First-principles data

Cu3Al2 (#139) by PET-OMAD-S (machine-learned potential) -> formation energy per atom -0.20 eV/atom [experimental value: Cu3Al2 (phase not stated): formation enthalpy -26.2 kcal/mol (298 K)]
Al4PAsSb2 (#25) by r2SCAN meta-GGA -> formation energy per atom -0.43 eV/atom
FrPtF6 (#166) by r2SCAN-L -> formation energy per atom -1.81 eV/atom
NbTeS4 (#12) by rVV10 -> formation energy per atom -0.53 eV/atom
Hf4CN (#65) by PET-OMAD-S (machine-learned potential) -> formation energy per atom -1.04 eV/atom
GeSc2Te4 (#160) by r2SCAN+rVV10 -> formation energy per atom -0.99 eV/atom
CdAlPSe (#160) by BEEF-vdW -> formation energy per atom -0.56 eV/atom
Mg2HgZnTe4 (#160) by PET-MAD-S 1.6 (machine-learned potential) -> formation energy per atom -0.73 eV/atom
Ge3Te (#123) by r2SCAN+rVV10 -> formation energy per atom 0.26 eV/atom
LiIn3P2Se2 (#115) by r2SCAN meta-GGA -> formation energy per atom -0.71 eV/atom
Cd3SSeTe (#8) by DFT-LDA (remark: doubtful: it includes the strain energy of another functional's geometry) -> formation energy per atom -0.48 eV/atom
Ti3Fe (#71) by SCAN+rVV10 -> formation energy per atom -0.16 eV/atom
BaAl2O4 (#5) by DFT (PBEsol) -> formation energy per atom -3.08 eV/atom [experimental value: BaAl2O4 (P63): formation enthalpy -2327.6 kJ/mol, or -3.4462 eV/atom (298 K)]
NaAlSe2 (#5) by DFT-LDA -> formation energy per atom -0.95 eV/atom
D03 Cu3Al by MS2 (remark: doubtful: it includes the strain energy of another functional's geometry) -> formation energy per atom -0.19 eV/atom [experimental value: Cu3Al (phase not stated): formation enthalpy -16.8 kcal/mol (298 K)]
Y4PSb3 (#65) by PET-OMat-S (machine-learned potential) -> formation energy per atom -1.25 eV/atom